First-principles data

formula  space group  theory  result  experimental value
B2 MgPd  -  r2SCAN  mass per unit volume 6.91 g/cm^3; cohesive energy 3.62 eV per atom; DOS at the Fermi level 0.40 per eV per atom  -
RbNaCrO4  Cmcm, No. 63  r2SCAN+rVV10  mass per unit volume 3.32 g/cm^3; cohesive energy 4.55 eV per atom  -
ZrTc2  P63/mmc  r2SCAN  mass per unit volume 9.34 g/cm^3; E_hull (compound itself excluded from the hull) -47 meV per atom; cohesive energy 6.42 eV per atom; DOS at the Fermi level 0.90 per eV per atom  -
LiNi2Sn  Fm-3m, No. 225  r2SCAN  mass per unit volume 7.69 g/cm^3; E_hull (compound itself excluded from the hull) 20 meV per atom; cohesive energy 3.76 eV per atom; DOS at the Fermi level 0.57 per eV per atom  -
LiOsAl2  Fm-3m  r2SCAN  mass per unit volume 7.69 g/cm^3; E_hull (compound itself excluded from the hull) 53 meV per atom; cohesive energy 4.64 eV per atom; DOS at the Fermi level 0.35 per eV per atom  -
SrTiN2  P4/nmm  r2SCAN+rVV10  mass per unit volume 4.72 g/cm^3; E_hull (compound itself excluded from the hull) -133 meV per atom; cohesive energy 5.79 eV per atom  -
Na6SeI  Amm2, No. 38  r2SCAN+rVV10  mass per unit volume 2.15 g/cm^3; E_hull (compound itself excluded from the hull) 118 meV per atom; cohesive energy 2.09 eV per atom; DOS at the Fermi level 0.26 per eV per atom  -
NaAuTe  Pnma, No. 62  r2SCAN+rVV10  mass per unit volume 6.95 g/cm^3; E_hull (compound itself excluded from the hull) 28 meV per atom; cohesive energy 3.04 eV per atom  -
MgAgAs-type LuAuSn  -  BEEF-vdW  mass per unit volume 10.79 g/cm^3; DOS at the Fermi level 0.07 per eV per atom  -
KTaO3  Pm-3m, No. 221  r2SCAN  mass per unit volume 7.01 g/cm^3; E_hull (compound itself excluded from the hull) -86 meV per atom; cohesive energy 6.39 eV per atom  density 7.012 g/cm³ (cubic perovskite)
CuAlSi2P4  Pmn21, No. 31  r2SCAN  mass per unit volume 3.04 g/cm^3; cohesive energy 4.17 eV per atom  -
TlInS2-II  -  r2SCAN+rVV10  mass per unit volume 6.69 g/cm^3; E_hull (compound itself excluded from the hull) -27 meV per atom; cohesive energy 3.50 eV per atom  -
NaLaO2  I41/amd, No. 141  r2SCAN+rVV10  mass per unit volume 4.96 g/cm^3; E_hull (compound itself excluded from the hull) -63 meV per atom; cohesive energy 5.69 eV per atom  -
La4NTe4  P-43m  r2SCAN+rVV10  mass per unit volume 6.43 g/cm^3; E_hull (compound itself excluded from the hull) 44 meV per atom; cohesive energy 5.38 eV per atom; DOS at the Fermi level 0.24 per eV per atom  -
Rb2Lu2HfO6  Cm, No. 8  r2SCAN+rVV10  mass per unit volume 7.12 g/cm^3; E_hull (compound itself excluded from the hull) 44 meV per atom; cohesive energy 6.38 eV per atom  -
BaThIr2N2  P-4m2  r2SCAN  mass per unit volume 11.22 g/cm^3; cohesive energy 6.20 eV per atom; DOS at the Fermi level 0.29 per eV per atom  -
alpha-Rh2As  -  r2SCAN  mass per unit volume 10.11 g/cm^3; E_hull (compound itself excluded from the hull) -116 meV per atom; cohesive energy 5.11 eV per atom; DOS at the Fermi level 0.34 per eV per atom  -
Na2TeO4  C2/m, No. 12  r2SCAN  mass per unit volume 4.30 g/cm^3; cohesive energy 3.72 eV per atom  Na2TeO4 (orthorhombic, Pbcn): density 4.28 g/cm³ (measured density)
Ca2PdH5  I4mm, No. 107  r2SCAN  mass per unit volume 3.58 g/cm^3; cohesive energy 3.06 eV per atom; DOS at the Fermi level 0.089 per eV per atom  -
ZnGa2Se4  P-42m  r2SCAN+rVV10  mass per unit volume 5.24 g/cm^3; E_hull (compound itself excluded from the hull) 7 meV per atom; cohesive energy 3.40 eV per atom  ZnGa2Se4 (phase not stated): density 5.21 g/cm³ (structure assignment uncertain)
AlTaO4  P2/c, No. 13  r2SCAN  mass per unit volume 7.50 g/cm^3; E_hull (compound itself excluded from the hull) 8 meV per atom; cohesive energy 7.02 eV per atom  AlTaO4 (alumotantite, Pbcn): density 7.47 g/cm³
YThC2  R-3m, No. 166  r2SCAN  mass per unit volume 8.00 g/cm^3; E_hull (compound itself excluded from the hull) 183 meV per atom; cohesive energy 6.58 eV per atom; DOS at the Fermi level 1.15 per eV per atom  -
LiCN  Pmmn  r2SCAN  mass per unit volume 1.53 g/cm^3; E_hull (compound itself excluded from the hull) 352 meV per atom; cohesive energy 4.95 eV per atom  LiCN (orthorhombic, Pnma): density 1.025 g/cm³
CsBiGe2O6  Pm  r2SCAN  mass per unit volume 5.49 g/cm^3; E_hull (compound itself excluded from the hull) 107 meV per atom; cohesive energy 4.43 eV per atom  -